DFT results

Formula & Symmetry & Functional & Result \\
\hline
scandium iridium oxide (ScIrO4) & P21/c & DFT (r2SCAN) & average Bader volume of Sc 8.5 Å3; average Bader volume of Ir 11.3 Å3; average Bader volume of O 11.8 Å3 \\
cesium tin sulfide (Cs4SnS4) & P42/nmc & r2SCAN+rVV10 & average Bader volume of Cs 40.6 Å3; average Bader volume of Sn 16.9 Å3; average Bader volume of S 39.8 Å3 \\
Cr5Rh6Pd & Immm & DFT (r2SCAN) & average Bader volume of Cr 10.3 Å3; average Bader volume of Rh 16.3 Å3; average Bader volume of Pd 15.1 Å3 \\
lanthanum rhodium gallium silicide (La2Rh4GaSi3) & P-4m2 & DFT (r2SCAN) & average Bader volume of La 20.0 Å3; average Bader volume of Rh 20.2 Å3; average Bader volume of Ga 13.9 Å3; average Bader volume of Si 14.4 Å3 \\
ZrFe4Ge6 & I-42m & DFT (r2SCAN) & average Bader volume of Zr 14.7 Å3; average Bader volume of Fe 11.9 Å3; average Bader volume of Ge 16.7 Å3 \\
Ca2MgPd3 & R-3m & DFT (r2SCAN) & average Bader volume of Ca 14.2 Å3; average Bader volume of Mg 6.7 Å3; average Bader volume of Pd 27.6 Å3 \\
gold gallium antimonide (Au5GaSb) & P4/mmm & DFT (r2SCAN) & average Bader volume of Au 20.3 Å3; average Bader volume of Ga 13.1 Å3; average Bader volume of Sb 22.5 Å3 \\
tantalum gold sulfide (Ta14AuS2) & R-3 & DFT (r2SCAN) & average Bader volume of Ta 17.1 Å3; average Bader volume of Au 22.3 Å3; average Bader volume of S 16.3 Å3 \\
BaLu2CoO5 & Pnma & r2SCAN+U & average Bader volume of Ba 22.2 Å3; average Bader volume of Lu 11.6 Å3; average Bader volume of Co 9.5 Å3; average Bader volume of O 12.9 Å3 \\
Y-Ru-Al-Sn compound Y3RuAl3Sn2 & P-62m & DFT (r2SCAN) & average Bader volume of Y 16.4 Å3; average Bader volume of Ru 33.6 Å3; average Bader volume of Al 14.2 Å3; average Bader volume of Sn 36.1 Å3 \\
yttrium platinum sulfide (Y4PtS3) & Cmmm & DFT (r2SCAN) & average Bader volume of Y 15.2 Å3; average Bader volume of Pt 33.5 Å3; average Bader volume of S 27.8 Å3 \\
titanium manganese zinc carbide (Ti4Mn2Zn3C3) & C2/c & DFT (r2SCAN) & average Bader volume of Ti 9.8 Å3; average Bader volume of Mn 11.4 Å3; average Bader volume of Zn 19.0 Å3; average Bader volume of C 11.8 Å3 \\